{"compound": "Y2Cu2Ga", "space_group": "Immm, orthorhombic", "system": "(100) facet, 8.2 Å film", "method": "HSE06", "calculated band gap [eV]": 0.00}
{"compound": "TiMnO4", "space_group": "Cccm, orthorhombic", "system": "neutral Ti_Mn, 36-atom cell", "method": "PBEsol", "net spin moment of the cell [μB]": 15, "largest spin moment on one atom [μB]": 2.470}
{"compound": "Ga2SeS", "space_group": "Imm2, orthorhombic", "system": "atomically thin sheet, 1 layer", "method": "rev-vdW-DF2", "electron affinity [eV]": 4.06}
{"compound": "MnAl5", "space_group": "P21/m, monoclinic", "system": "neutral V_Al (site 4 of 4), 36-atom cell", "method": "r2SCAN", "density of states within about 0.4 eV of the Fermi level [states/eV per atom]": 0.400, "spin polarisation near the Fermi level [%]": -20.27, "net spin moment of the cell [μB]": 13.32, "largest spin moment on one atom [μB]": 2.796}